Calculated properties

Aluminum incorporated on the tin sublattice in cassiterite (SnO2) (net spin 1 μB at charge 0 and 0 μB at charge -1) was studied in DD-r²SCAN, where its transition level above valence band (0/-1) equals 1.42 eV and its transition level below conduction band (0/-1) equals 2.56 eV.
Within B2GP-PLYP-D3(BJ)//ωB97X-D3(BJ), gaseous CoCp(chd)⁻ (doublet, anion of: (1,3-cyclohexadiene)(cyclopentadienyl)cobalt) is found to have an electronic energy of the quartet relative to the doublet of 0.73 eV.